{"formula": "CoF2", "sg": "Fm-3m", "xc": "r2SCAN+U", "energy above hull (E_hull) [meV atom⁻¹]": 36, "density [g/cc]": 5.21, "lab value": "CoF2 (tetragonal, P42/mnm): density = 4.46 g/cm³"}
{"formula": "In3SeF7", "sg": "P3m1", "xc": "r2SCAN+rVV10", "energy above hull (E_hull) [meV atom⁻¹]": 141, "atomisation energy per atom [eV/atom]": 3.90, "density [g/cc]": 4.05}